{"formula": "Y2Pd6B", "sg": "R-3m", "xc": "GGA-PBEsol", "remark": "without LO-TO splitting", "highest optical phonon frequency at Γ [1/cm]": 541}
{"formula": "N₂YZr", "sg": "R3̄m, rhombohedral", "xc": "GGA-PBEsol", "remark": "without LO-TO splitting", "highest optical phonon frequency at Γ [1/cm]": 546}
{"formula": "Ag₅Zr", "sg": "P4/mmm, tetragonal", "xc": "PET-MAD-S 1.6 (machine-learned potential)", "remark": "without LO-TO splitting", "highest optical phonon frequency at Γ [1/cm]": 176}
{"formula": "Al₆CuNiPt₂", "sg": "P3m1, trigonal", "xc": "MACE-MPA-0 (machine-learned potential)", "remark": "without LO-TO splitting", "highest optical phonon frequency at Γ [1/cm]": 350}